First-principles data

| Crystal | Space group | Theory | Result |
|---|---|---|---|
| rhombohedral CuMnF$_6$ | R$\bar{3}$ | r²SCAN+U | ∂E$_g$/∂p 29.9 meV/GPa; calculated dE_g/d ln V -1.07 eV; calculated direct-gap volume deformation potential a$_V$ -0.23 eV; logarithmic volume derivative of the magnetic moment 0.08; B 35.9 GPa |
| monoclinic CsCrP$_2$S$_7$ | C2 | r2SCAN | ∂E$_g$/∂p 11.6 meV/GPa; calculated dE_g/d ln V -0.15 eV; logarithmic volume derivative of the magnetic moment 0.06; B 13.2 GPa |
| trigonal NiTiWO$_6$ | P$\bar{3}$1c | r²SCAN+U | ∂E$_g$/∂p -7.0 meV/GPa; calculated dE_g/d ln V 1.06 eV; calculated direct-gap volume deformation potential a$_V$ 0.93 eV; logarithmic volume derivative of the magnetic moment 0.06; B 150 GPa |
| BaAgNiF6 | C2 | r²SCAN+U | ∂E$_g$/∂p -19.1 meV/GPa; calculated dE_g/d ln V 1.10 eV; calculated direct-gap volume deformation potential a$_V$ 1.09 eV; logarithmic volume derivative of the magnetic moment 0.03; B 57.5 GPa |
| monoclinic AgInW$_2$O$_8$ | C2/c | r2SCAN | ∂E$_g$/∂p -25.5 meV/GPa; calculated dE_g/d ln V 3.28 eV; calculated direct-gap volume deformation potential a$_V$ 3.00 eV; B 129 GPa |
| Cu2HgGeTeS3 | Cm | r2SCAN | ∂E$_g$/∂p 33.4 meV/GPa; calculated dE_g/d ln V -2.24 eV; calculated direct-gap volume deformation potential a$_V$ -2.24 eV; B 67.1 GPa |
| orthorhombic Na$_4$VO$_4$(OH) | Pnma | r2SCAN | ∂E$_g$/∂p 3.6 meV/GPa; calculated dE_g/d ln V -0.18 eV; calculated direct-gap volume deformation potential a$_V$ 0.05 eV; B 50.5 GPa |
| orthorhombic Ca$_2$CuF$_6$ | Cmce | r2SCAN | ∂E$_g$/∂p -2.1 meV/GPa; calculated dE_g/d ln V 0.18 eV; calculated direct-gap volume deformation potential a$_V$ 0.13 eV; logarithmic volume derivative of the magnetic moment 0.05; B 85.5 GPa |
| LiCaP3O9 | P-1 | r2SCAN | ∂E$_g$/∂p 63.2 meV/GPa; calculated dE_g/d ln V -3.16 eV; calculated direct-gap volume deformation potential a$_V$ -3.55 eV; B 50.0 GPa |
| monoclinic LaY$_{15}$O$_{24}$ | C2 | r2SCAN | ∂E$_g$/∂p 23.5 meV/GPa; calculated dE_g/d ln V -3.43 eV; calculated direct-gap volume deformation potential a$_V$ -3.83 eV; B 146 GPa |
| monoclinic Ag$_2$Mn$_2$Fe(PO$_4$)$_3$ | C2 | r²SCAN+U | ∂E$_g$/∂p -12.2 meV/GPa; calculated dE_g/d ln V 1.49 eV; calculated direct-gap volume deformation potential a$_V$ 1.47 eV; logarithmic volume derivative of the magnetic moment 0.06; B 122 GPa |
| monoclinic C$_4$H$_{12}$AlN | P2$_1$/c | r²SCAN+rVV10 | ∂E$_g$/∂p -67.1 meV/GPa; calculated dE_g/d ln V 0.56 eV; calculated direct-gap volume deformation potential a$_V$ 0.51 eV; B 8.3 GPa |
| C3H7CdNO6 | Pna21, no. 33 | r²SCAN+rVV10 | ∂E$_g$/∂p -62.9 meV/GPa; calculated dE_g/d ln V 1.72 eV; calculated direct-gap volume deformation potential a$_V$ 1.66 eV; B 27.4 GPa |
| tetragonal MgTiMoO$_6$ | P4$_2$nm | r2SCAN | ∂E$_g$/∂p 10.1 meV/GPa; calculated dE_g/d ln V -1.88 eV; calculated direct-gap volume deformation potential a$_V$ -2.89 eV; B 185 GPa |
| orthorhombic La$_2$Ta$_3$O$_8$S$_2$ | Pnnm | r2SCAN | ∂E$_g$/∂p -0.1 meV/GPa; calculated dE_g/d ln V 0.01 eV; calculated direct-gap volume deformation potential a$_V$ -0.17 eV; B 145 GPa |
| monoclinic Ca(N$_3$)$_2$·2H$_2$O | P2$_1$/c | r²SCAN+rVV10 | ∂E$_g$/∂p 5.3 meV/GPa; calculated dE_g/d ln V -0.22 eV; calculated direct-gap volume deformation potential a$_V$ -0.37 eV; B 40.9 GPa |